- polar orthorhombic (Pca21) Hf0.5Zr0.5O2 with Gd on 12.5% of the cation sites and compensating vacancies on 3.12% of the O sites, (111) film at 0% biaxial strain, one quasi-random Hf14Zr14Gd4O62 cell, uniform polarization reversal with oxygen crossing the cation planes, through Pbcm: LDA (remark: the same calculation in r2SCAN+rVV10 missed its lab check; real films switch at far lower fields) Ec,int from the path's maximum slope, forward direction 23.1 MV/cm, intrinsic Ec from the steepest slope of the path (backward) 27.5 MV/cm
- In-substituted wurtzite Zn0.67Mg0.33O (cation-site fraction 8.33%) with compensating cation vacancies (cation-site fraction 4.17%), stress-free, one quasi-random Zn26Mg16In4O48 cell, uniform polarization reversal through the layered hexagonal structure: r²SCAN+rVV10 (remark: this method missed its lab check; real films switch at far lower fields) Ec,int from the path's maximum slope, forward direction 3.1 MV/cm, intrinsic Ec from the steepest slope of the path (backward) 3.5 MV/cm
- Ca-substituted polar orthorhombic HfO2 with Ca on 6.25% of cation sites and 3.12% of the O sites vacant to compensate it, (001) film at -2% biaxial strain, one quasi-random Hf30Ca2O62 cell, uniform polarization reversal through the tetragonal structure: PBEsol (remark: the same calculation in r2SCAN+rVV10 missed its lab check; real films switch at far lower fields) Ec,int from the path's maximum slope, forward direction 11.2 MV/cm, intrinsic Ec from the steepest slope of the path (backward) 4.1 MV/cm
- Ba- and W-codoped o-ZrO2 (Pca2₁), Ba at 6.25% and W at 6.25% of the cation sublattice, stress-free, one quasi-random Zr28Ba2W2O64 cell, uniform polarization reversal through the tetragonal structure: LDA (remark: the same calculation in r2SCAN+rVV10 missed its lab check; probably an upper bound; the tetragonal structure is distorted; real films switch at far lower fields) Ec,int from the path's maximum slope, forward direction 11.1 MV/cm, intrinsic Ec from the steepest slope of the path (backward) 9.1 MV/cm
- calcium- and silicon-codoped wurtzite Al0.67Sc0.33N, with 2.08% and 2.08% of cation sites occupied, respectively, stress-free, one quasi-random Al30Sc16SiCaN48 cell, uniform polarization reversal through the layered hexagonal structure: r²SCAN+rVV10 (remark: this method missed its lab check; real films switch at far lower fields) Ec,int from the path's maximum slope, forward direction 13.2 MV/cm, intrinsic Ec from the steepest slope of the path (backward) 12.9 MV/cm
- Y- and W-codoped o-Hf0.5Zr0.5O2 (Pca2₁), Y at 6.25% and W at 3.12% of the cation sublattice, stress-free, one quasi-random Zr15Hf14Y2WO64 cell, uniform polarization reversal through the tetragonal structure: PBEsol (remark: the same calculation in r2SCAN+rVV10 missed its lab check; real films switch at far lower fields) Ec,int from the path's maximum slope, forward direction 11.9 MV/cm, intrinsic Ec from the steepest slope of the path (backward) 11.0 MV/cm
- polar orthorhombic (Pca21) ZrO2 with La on 6.25% of the cation sites and F on 3.12% of the anion sites, stress-free, one quasi-random Zr30La2O62F2 cell, uniform polarization reversal with the polar and spacer layers swapping roles: LDA (remark: the same calculation in r2SCAN+rVV10 missed its lab check; real films switch at far lower fields) Ec,int from the path's maximum slope, forward direction 7.9 MV/cm, intrinsic Ec from the steepest slope of the path (backward) 4.5 MV/cm
- wurtzite GaN with Zn on 16.7% of the cation sites and Hf on 16.7% of the cation sites, (0001) film at +2% biaxial strain, one quasi-random Ga32Zn8Hf8N48 cell, uniform polarization reversal through the layered hexagonal structure: r²SCAN+rVV10 (remark: this method missed its lab check; real films switch at far lower fields) Ec,int from the path's maximum slope, forward direction 24.4 MV/cm, intrinsic Ec from the steepest slope of the path (backward) 24.4 MV/cm
- Sc- and Mo-codoped o-HfO2 (Pca2₁), Sc at 6.25% and Mo at 3.12% of the cation sublattice, stress-free, one quasi-random Hf29Sc2MoO64 cell, uniform polarization reversal through the tetragonal structure: PBEsol (remark: the same calculation in r2SCAN+rVV10 missed its lab check; real films switch at far lower fields) Ec,int from the path's maximum slope, forward direction 15.4 MV/cm, intrinsic Ec from the steepest slope of the path (backward) 14.8 MV/cm
- wurtzite ZnO with Se on 2.08% of the anion sites, stress-free, Zn48O47Se cell, uniform polarization reversal through the layered hexagonal structure: r²SCAN+rVV10 (remark: this method missed its lab check; real films switch at far lower fields) Ec,int from the path's maximum slope, forward direction 18.6 MV/cm, intrinsic Ec from the steepest slope of the path (backward) 18.8 MV/cm